DFT results

amorphous In-Ga mixed oxide with a molar In-to-Ga ratio of 3:1, Ga atom (neighbours O at 1.84, 1.87, 1.91, 2.01 and 2.10 Å; nearest metal In at 3.04 Å; 2.38 Å from the defect) at an O vacancy (charge +2; the missing O was bonded to 3 In and 1 Ga; nearest metals In at 2.1 Å, Ga at 2.4 Å, In at 2.5 Å, In at 2.7 Å and Ga at 3.3 Å) | HSE06 ΔSCF on r2SCAN geometries (remark: not checked against measurements; a learned potential made the glass; without the cell's charged background, about 0.2 eV higher per unit of positive charge) | core-level Ga 2p binding-energy shift (relative to its element's mean in the defect-free film): 0.15 eV
hafnon (HfSiO4), substitutional phosphorus on the silicon site complexed with substitutional titanium on the hafnium site, charge -2, spin 1/2, about C1 symmetry, nucleus: Si with 4 O at 1.62 to 1.63 Å, 3.46 Å from the atom with the most spin | r2SCAN on HSE06 geometries (remark: the isotropic part lacks core polarization) | isotropic ²⁹Si hyperfine coupling a: -7.89 MHz | axial ²⁹Si hyperfine coupling b (A∥ = a + 2b): -0.70 MHz
amorphous Ga-Zn mixed oxide with a molar Ga-to-Zn ratio of 1:1, Zn atom (with a share of the trapped electrons; neighbours O at 1.99, 2.03 and 2.13 Å; nearest metal Zn at 2.63 Å; 1.54 Å from the defect) at an O vacancy (charge 0; the missing O was bonded to 1 Ga and 3 Zn; nearest metals Zn at 1.5 Å, Zn at 1.6 Å, Zn at 1.9 Å, Ga at 1.9 Å and Zn at 3.7 Å) | HSE06 on r2SCAN geometries (remark: such values missed their lab check; a learned potential made the glass) | quadrupole coupling C_Q of ⁶⁷Zn: 24.1 MHz | field-gradient asymmetry η: 0.59
PCH3* → CH3* + P* on Al/Cu-terminated η2-CuAl(001) (axes b < c < a) | RPBE//rev-vdW-DF2 | activation barrier from the adsorbed reactant: 1.23 eV
interstitial H in amorphous In-Si oxide (In:Si = 14:1), mean over sites | r2SCAN + transition-state theory (remark: a learned potential made the glass; not checked against measurements; in r2SCAN it would probably ionise first at some sites) | log10 of the lowest-barrier hop's rate per second (charge -1, H moves among the metals, at 100 °C): 1.9 | log10 of the lowest-barrier hop's rate per second (charge -1, H moves among the metals, at 250 °C): 5.2 | log10 of the lowest-barrier hop's rate per second (charge -1, H moves among the metals, at 400 °C): 7.0
amorphous HfO2 with a surface fluorine density of 6.7 nm⁻², C atom (bonded to 3 H and C; C-C 1.52 Å) of intact adsorbed Ru(EtCp)2, surface coverage 0.84 nm⁻² | HSE06 ΔSCF on r2SCAN+rVV10 geometries (remark: not checked against measurements; one small patch, and a learned potential made the glass; the surface is metastable, as it has a lower form) | core-level C 1s binding-energy shift (relative to C bonded to 3 H and C in gaseous Ru(EtCp)2): -0.27 eV
the reaction Ir(acac)(CO)2* → Ir(acac)(CO)* + CO* on Ir(211) precovered with 7.7 NH per nm², 1.82 nm² cell, acac: acetylacetonate | harmonic transition-state theory on rev-vdW-DF2 (remark: this method missed its lab check on clean surfaces' barriers; it may split as it lands; the barrier may be far too high, as the path may not begin at the reactant's lowest pose; the surface itself rearranges; the layer rearranges into a higher form than its reference, and a lower one may exist; may be too fast, as any rise to the separated fragments isn't counted) | log10 of the forward rate constant in s⁻¹ (200 °C): 5.3 | log10 of the forward rate constant in s⁻¹ (300 °C): 6.6 | log10 of the forward rate constant in s⁻¹ (400 °C): 7.5
tetragonal Nb4N3 (space group I4/mmm), oxygen interstitial, most stable site, O replaces N and kicks it off its lattice site, O bonded to 6 Nb, displaced N off-lattice, O from H2O releasing H2 | r2SCAN (remark: not checked against measurements; the lowest interstitial has a host atom off its site, which may take a high barrier to reach; in the undisturbed crystal it would dissolve less, bind to vacancies more strongly and perhaps move faster) | solution energy (without zero-point energy): -0.16 eV | solution energy (with zero-point energy): -0.40 eV
amorphous In-Zn mixed oxide with a molar In-to-Zn ratio of 1:3, O atom (bonded to 1 In and 3 Zn; 3.45 Å from the defect) at an O vacancy with one H 3.9 Å away (charge -1; as H on metal; the missing O was bonded to 1 In and 3 Zn; the metals nearest to the vacant site are Zn at 1.5 Å, Zn at 1.7 Å, Zn at 1.8 Å, Zn at 2.6 Å and Zn at 2.9 Å) | HSE06 on r2SCAN geometries (remark: such values missed their lab check; a learned potential made the glass; metals trap two of the electrons, and in HSE06 such forms are almost never as stable as charge +1) | quadrupole coupling C_Q of ¹⁷O: -3.73 MHz
Ru(0001) with one fcc-bound H atom per top-layer Ru atom, C atom (in C12H31MoN4, which has no bond to the surface; bonded to 3 H and N; C-N 1.45 Å) of reacted Mo(NtBu)2(NMe2)2 (turned into C12H31MoN4 (with H from the slab, with no bond to the surface)), surface coverage 0.63 nm⁻² | PBEsol ΔSCF on r2SCAN+rVV10 geometries (remark: not checked against measurements; other products may be lower; a charge-transfer final state, so the main line may lie higher) | core-level C 1s binding-energy shift (relative to C bonded to 3 H and N in gaseous Mo(NtBu)2(NMe2)2, after adding the adsorbate-free surface's work function): 0.12 eV
cubic RhAl (space group Pm-3m), vacancy-mediated migration of tungsten, substitutional on the Rh site, paired with V_Rh | PBEsol on r2SCAN geometries (remark: not checked against measurements; activation energies built on it missed their lab check) | migration barrier (in all three dimensions): 3.68 eV | top of the highest hop in which the guest moves (above the lowest guest-vacancy pair): 3.68 eV
diamond cubic Si, strontium on a lattice site, 300 K, 1E20 defects/cm3, defect charge +1 e, 1 unpaired e⁻, Sr relaxed away from the ideal site, RTA solution without free-carrier scattering | PBEsol (partly with r2SCAN force constants) + T-matrix and Boltzmann transport (remark: the same calculation in r2SCAN missed its lab check on dopants that give free carriers; leaves out scattering by the defect's spin or reorientation; rough, as its spin state depends on the k-points; rough, as an atom is too loosely held to be harmonic; rough, as it relaxed to another structure than r2SCAN's; that move may be an artifact of one k-point; sensitive to a small gap between the defect's levels) | phonon frequency (below which 50% of the heat is carried): 2.8 THz | phonon mean free path (below which 50% of the heat is carried): 33 nm
hydroxylated α-cristobalite SiO2(101) (single silanols, 4.9 OH/nm²), band of the O-H stretch of weakly hydrogen-bonded OH bonded to Si (the higher in wavenumber of 2 such; 2 modes per cell) at the reacting site before the step O-H* + SiMe3(NMe2) → O-SiMe3* + HNMe2, computational cell 1.6 nm² in area | rev-vdW-DF2 (remark: such values missed their lab check in r2SCAN+rVV10) | harmonic wavenumber (intensity-weighted mean): 3623 cm-1
reaction Ni(acac)2* + H* → Ni(acac)* + Hacac* on Al/Ni-terminated NiAl(110) precovered with 11.0 H per nm², 1.64 nm² cell, Hacac: acetylacetone (enol), acac: acetylacetonate | r2SCAN+rVV10//rev-vdW-DF2 (remark: the same calculation in rev-vdW-DF2 missed its lab check on clean surfaces' barriers; a lower path, on which other bonds change too, may exist; only an estimate, as no saddle converged; the clean surface's cell may differ in width; the clean surface's value is doubtful; it binds differently on the clean surface) | energy of the transition state less that on the clean surface, both relative to the gas: 0.30 eV
wz-ZnO with a cation-site Cd concentration of 8.33%, (0001) film, +1% epitaxial strain, one Zn44Cd4O48 SQS supercell | r2SCAN+rVV10 | mean Born effective charge of Zn (perpendicular to c): 2.12 e | mean Born effective charge of Zn (along c): 2.14 e | mean Born effective charge of Cd (perpendicular to c): 2.21 e | mean Born effective charge of Cd (along c): 2.24 e | mean Born effective charge of O (perpendicular to c): -2.13 e | mean Born effective charge of O (along c): -2.15 e
HCOOH(ads) → COOH(ads) + H(ads) on Rh(211) at a CH2CHCH2 precoverage of 2.8 nm⁻², slab area 1.07 × 10⁻¹⁴ cm² per cell | optB88-vdW//rev-vdW-DF2 (remark: the same calculation in rev-vdW-DF2 missed its lab check on clean surfaces' barriers; the layer rearranges into a higher form than its reference, and a lower one may exist) | activation barrier from the adsorbed reactant: 0.35 eV | reverse activation barrier from the separately adsorbed products: 0.92 eV | energy of the transition state less that on the clean surface, both relative to the gas: 0.49 eV
Mo2N (space group I41/amd), Pd migration by the interstitial mechanism | r2SCAN | Bader charge of Pd (in the lowest state): -0.75 e | magnetic moment of Pd (in the lowest state): 0 μB | relaxation volume (in the lowest state): 19.7 Å³ | shortest Pd-Mo distance (in the lowest state): 2.35 Å | shortest Pd-N distance (in the lowest state): 2.80 Å
F⁻ attack on the Si-Si bond of SiH3-SiH3 in aqueous solution (silicon cluster model), 1 further explicit water, etchant at 1 mol/L, associative path | r2SCAN-D4/SMD//B3LYP-D4 (remark: this method missed its lab check; no saddle was found, so a constrained structure stands in for it; with so few waters the separated reactants lie too high, so the etchant seems too reactive) | Gibbs energy of the third transition state relative to the separated reactants (Si-O forms, 25 °C): 52.3 kJ/mol
activated complex in the gas-phase protolytic reaction between SiHCl3 and HBr that yields SiBrCl3 and H2, singlet reaction channel | ωB97X-D3(BJ) | Si-H distance (breaking bond): 1.66 Å | Si-H Mayer bond order (breaking bond): 0.46 | H-Br distance (breaking bond): 1.81 Å | H-Br Mayer bond order (breaking bond): 0.30 | Si-Br distance (forming bond): 2.60 Å | Si-Br Mayer bond order (forming bond): 0.66
amorphous Ga-Zn oxide (Ga:Zn = 5:1), O atom (bonded to 2 Ga and 1 Zn; 2.59 Å from the defect) at an O vacancy with one H 2.1 Å away (charge -1; as H on metal; the missing O was bonded to 3 Ga; the metals nearest to the vacant site are Ga at 1.5 Å, Ga at 1.7 Å, Ga at 2.5 Å, Ga at 3.5 Å and Zn at 3.5 Å) | r2SCAN (remark: not checked against measurements; a learned potential made the glass; metals trap two of the electrons; without the cell's charged background, about 0.2 eV higher per unit of positive charge; with the core hole its sign may differ) | initial-state O 1s binding-energy shift (relative to its element's mean in the defect-free film): -0.31 eV | initial-state O 1s binding-energy shift (relative to the same atom without the defect): -0.11 eV
bulk CdTe (F-43m) in which 6.25% of the cadmium sites are occupied by indium (impurity density 9.0×10²⁰ cm⁻³), non-SOC calculation, ordered array of charge-neutral dopants, undoped r2SCAN+rVV10 cell parameters | r2SCAN (remark: not checked against measurements) | computed band gap of the undoped host: 1.208 eV
HfZrO4 (space group P-1), cobalt interstitial, chemically ordered alloy | DD-RSH-CAM (remark: a lower state may be missing; this method missed its lab check on levels) | zero phonon line (hole capture at charge +1): 4.37 eV | relaxation energy (hole capture at charge +1): 1.12 eV | emission peak if radiative (hole capture at charge +1): 3.26 eV | emission width at 300 K (hole capture at charge +1): 0.69 eV
tetragonal Ti2CN (space group I4_1/amd), antimony interstitial migration, chemically ordered alloy | r2SCAN | Bader charge of Sb (at the transition state): 1.26 e | magnetic moment of Sb (at the transition state): 0 μB | relaxation volume (at the transition state): 33.9 Å³ | shortest Sb-N distance (at the transition state): 1.98 Å | shortest Sb-C distance (at the transition state): 2.00 Å | shortest Sb-Ti distance (at the transition state): 2.33 Å
monoclinic (P21/c) Hf0.25Zr0.75O2 with Ti on 6.25% of the cation sites, stress-free, one quasi-random Zr23Hf7Ti2O64 cell | HSE06 on r2SCAN+rVV10 geometries (remark: not checked against measurements) | energy relative to the polar Pca21 phase: -66.3 meV per formula unit
2H-MoS2 (space group P63/mmc), Cl on S's site next to Nb on Mo's site, 2H polytype, at the measured lattice, charge 0, atom: Mo with 5 S at 2.39 to 2.40 Å and 1 Cl at 2.47 Å, 2.5 Å from the defect | r2SCAN | Bader charge of Mo (ground state): 1.22 e | change in the Bader charge of Mo (from the perfect crystal): -0.02 e
a-Ga2O3, Ga atom (bonded to 5 O; 3.95 Å from the defect) at interstitial H (charge -1; as a hydroxyl; nearest metals Ga at 2.4 Å, Ga at 2.5 Å, Ga at 2.7 Å, Ga at 3.3 Å and Ga at 3.3 Å) | LAK on r2SCAN geometries (remark: such values missed their lab check; a learned potential made the glass; metals trap two of the electrons; includes a lasting rearrangement of the glass) | quadrupole coupling C_Q of ⁷¹Ga: -16.1 MHz
hydroxylated h-La2O3(0001) with 10.0 OH nm⁻², Cl atom (in Cl3Zr; bonded to Zr, and to La of the surface; accepting 2 H bonds from O; one of 2 alike) of the adsorbed product of the step O-H* + ZrCl4 → O-ZrCl3* + HCl, surface coverage 0.83 nm⁻² | PBEsol ΔSCF on r2SCAN+rVV10 geometries (remark: not checked against measurements; one of several forms of this termination; the surface is metastable, as it has a lower form; the product may have lower forms; a little less sure, as it converged slowly) | core-level Cl 2p3/2 binding-energy shift (relative to Cl bonded to Zr in gaseous ZrCl4): -3.75 eV
Ga interstitial in a-La2O3, lowest-energy site per supercell, averaged over supercells | r2SCAN (remark: not checked against measurements; a learned potential made the glass; charge or spin leaves the guest in some cells; a charge between them is left out, as it didn't stay on the guest) | transition level above valence band (+3/+1): 2.62 eV
amorphous In-Ga mixed oxide with a molar In-to-Ga ratio of 1:2, O atom (bonded to 1 In and 2 Ga at 1.87 to 2.16 Å), sample 8, generated by quenching, no defect introduced | r2SCAN (remark: such values missed their lab check; a learned potential made the glass) | quadrupole coupling C_Q of ¹⁷O: 4.87 MHz | field-gradient asymmetry η: 0.42
amorphous In-Ga-Zn oxide (In:Ga:Zn = 3:1:2), In atom (bonded to 6 O; to 5 O without the defect; 3.86 Å from the defect) at an O vacancy (charge +2; the missing O was bonded to 1 In, 2 Ga and 1 Zn; nearest metals Zn at 2.2 Å, Ga at 2.3 Å, Ga at 2.4 Å, In at 2.5 Å and Zn at 3.4 Å) | r2SCAN (remark: such values missed their lab check, which had only other elements; a learned potential made the glass) | quadrupole coupling C_Q of ¹¹⁵In: -206 MHz | field-gradient asymmetry η: 0.46
cubic AuAl2 (space group Fm-3m), free-standing (110) slab, 2.34 nm thick,, number of atomic layers: 11, T: 300 K, transport axis: [001] | RPBE on rescaled r2SCAN geometries (remark: not checked against measurements) | ballistic conductance per width: 17.1 G₀/nm | ballistic conductance per cross-sectional area: 0.558 ×10¹⁵ S/m² | ratio to the bulk's ballistic conductance per area: 0.768 | ratio to the bulk's conductivity (at the same constant relaxation time): 0.544
one Mn atom adsorbed on 6% biaxially tensile-strained free-standing pristine monolayer 1H-WSe2, initial adsorption site, periodic layer of 81 atoms per supercell | HSE06+rVV10 on r2SCAN+rVV10 geometries (remark: the spin state depends on the k-mesh) | highest filled level relative to the vacuum (on the atom's side): -4.64 eV | lowest empty level relative to the vacuum (on the atom's side): -4.34 eV